Computed values

Compound, Space group, Case, Theory, Average distance from V to its 4 nearest neighbors [Å]
CrVS₄, P222₁, (2+2) SL, DFT-PBE, 2.200